When Co₄Ni (space group C2/m) is calculated with MEAM (force field) (remark: without LO-TO splitting), the top zone-centre optical mode is 308 1/cm.

When Nb4VRu (space group P4/mmm) is calculated with PET-OMat-S (machine-learned potential) (remark: without LO-TO splitting), the top zone-centre optical mode is 253 1/cm.

When Zr2Sn (space group P4/nmm) is calculated with MACE-MPA-0 (machine-learned potential) (remark: without LO-TO splitting), the top zone-centre optical mode is 191 1/cm.

We ran DFT-PBEsol on Ti₄C₂SSe (space group P-6m2) (remark: without LO-TO splitting) and found that its top zone-centre optical mode is 619 1/cm.

We ran CHGNet 0.3.0 (machine-learned potential) on VTlF₂ (space group R-3m) (remark: without LO-TO splitting) and found that its top zone-centre optical mode is 361 1/cm.

We ran DFT-PBEsol on La₂Zr₂O₅Te₂ (space group I4/mmm) (remark: without LO-TO splitting) and found that its top zone-centre optical mode is 800 1/cm.

We ran PET-OMat-S (machine-learned potential) on Sc4TiAs5 (space group I4/m) (remark: without LO-TO splitting) and found that its top zone-centre optical mode is 255 1/cm.

We ran DFT-PBEsol on Sc₂SbSe (space group Pnma) (remark: without LO-TO splitting) and found that its top zone-centre optical mode is 296 1/cm.

We ran PET-OMAD-S (machine-learned potential) on Sc₅Ag₄In (space group P4/mmm) (remark: without LO-TO splitting) and found that its top zone-centre optical mode is 216 1/cm.

When Pt₅Al (space group C2/m) is calculated with SevenNet-l3i5 (machine-learned potential) (remark: without LO-TO splitting), the top zone-centre optical mode is 306 1/cm.

We ran DFT-PBEsol on LaSc₂NO₂ (space group P-3m1) (remark: without LO-TO splitting) and found that its top zone-centre optical mode is 548 1/cm.

When Y₂IrIn (space group P4/mmm) is calculated with DFT-PBEsol (remark: without LO-TO splitting), the top zone-centre optical mode is 187 1/cm.

We ran MACE-MPA-0 (machine-learned potential) on AgAsO₃ (space group C2/m) (remark: without LO-TO splitting) and found that its top zone-centre optical mode is 667 1/cm.

When Rh₈Pd (space group I4/mmm) is calculated with PET-OMat-S (machine-learned potential) (remark: without LO-TO splitting), the top zone-centre optical mode is 213 1/cm.

When Sr₃Ga₄ (space group Immm) is calculated with PET-OMat-S (machine-learned potential) (remark: without LO-TO splitting), the top zone-centre optical mode is 179 1/cm.

When In₂Ga₃As₂Sb₃ (space group Imm2) is calculated with PET-OMAD-S+D3(BJ) (machine-learned potential) (remark: without LO-TO splitting), the top zone-centre optical mode is 237 1/cm.

We ran DFT-r2SCAN on Fe₅Ge (space group P-3m1) (remark: doubtful; without LO-TO splitting) and found that its top zone-centre optical mode is 300 1/cm.

When V₃P (space group I-4) is calculated with PET-OMat-S (machine-learned potential) (remark: without LO-TO splitting), the top zone-centre optical mode is 448 1/cm.

When Hf5MoFe4 (space group P4/mmm) is calculated with DFT-PBEsol (remark: without LO-TO splitting), the top zone-centre optical mode is 245 1/cm.

When Ga₂SiS (space group I-42d) is calculated with DFT-PBEsol (remark: without LO-TO splitting), the top zone-centre optical mode is 402 1/cm.

When CoAgCu (space group C2/m) is calculated with MACE-MPA-0 (machine-learned potential) (remark: without LO-TO splitting), the top zone-centre optical mode is 214 1/cm.

When Au₂PdSn (space group I-4m2) is calculated with DFT-PBEsol (remark: without LO-TO splitting), the top zone-centre optical mode is 146 1/cm.

When CsAcSSe (space group R3m) is calculated with MACE-MPA-0 (machine-learned potential) (remark: without LO-TO splitting), the top zone-centre optical mode is 192 1/cm.

When Fe₅Co₄Ni (space group P4/m) is calculated with SevenNet-0 (machine-learned potential) (remark: doubtful: it relaxed to a cell whose proportions differ from the given one's by over 8%; without LO-TO splitting), the top zone-centre optical mode is 241 1/cm.